{"formula": "SiGe", "sg": "P63/mmc", "case": "-2.4% uniaxial deformation along [11-20]", "xc": "Tersoff (force field)", "strain energy [meV per atom]": 5.581, "tension-positive uniaxial stress [GPa]": -3.442}
{"formula": "Cu3Au-type PtNi3", "xc": "EAM (force field)", "G_VRH [GPa]": 70.12, "Young's modulus (Voigt–Reuss–Hill average) [GPa]": 189.4, "c11 [GPa]": 263.0, "c12 [GPa]": 185.1, "c44 [GPa]": 103.9}
{"formula": "LiNa5F6", "sg": "C2/m", "xc": "PET-MAD-S 1.6 (machine-learned potential)", "B_0 [GPa]": 55}
{"formula": "ReMoS4", "case": "two-dimensional crystal, uniaxial strain of -0.5% in the sheet plane, transverse to the shortest primitive vector", "xc": "GGA-PBE", "workfunction [eV]": 4.44}
{"formula": "Ga3Li", "sg": "Pm-3m", "xc": "r²SCAN", "B_0 [GPa]": 57}
{"formula": "HgCd5S2Se4", "sg": "P3m1", "xc": "GGA-PBE", "remark": "doubtful: it includes the strain energy of another functional's geometry", "E_f [eV per atom]": -0.55}
{"formula": "Sc4InN5", "sg": "C2/m", "case": "-1% biaxial strain in the (001) plane", "xc": "r²SCAN", "hole effective mass (harmonic mean over directions) [m_e]": 0.560, "strain energy [meV per atom]": 3.553, "average in-plane stress (tensile positive) [GPa]": -4.613}
{"formula": "In2AsSb", "sg": "P3m1", "xc": "SCAN", "volume [Å³ per atom]": 31.3}